{"compound": "Ba₃AgSi₂O₈", "space_group": "C2/m", "method": "r2SCAN", "∂E_g/∂p [meV/GPa]": 11.2, "calculated hydrostatic deformation potential of the gap (dE_g/dlnV) [eV]": -0.94, "calculated hydrostatic deformation potential of the lowest direct gap (dE/d ln V) [eV]": -1.03, "logarithmic volume derivative of the magnetic moment": -0.03, "bulk modulus under hydrostatic loading [GPa]": 84.3}
{"compound": "Li₂NiMn₃O₈", "space_group": "P4₃32", "method": "r2SCAN+U", "∂E_g/∂p [meV/GPa]": 5.2, "calculated hydrostatic deformation potential of the gap (dE_g/dlnV) [eV]": -0.72, "calculated hydrostatic deformation potential of the lowest direct gap (dE/d ln V) [eV]": -0.89, "logarithmic volume derivative of the magnetic moment": 0.43, "bulk modulus under hydrostatic loading [GPa]": 138}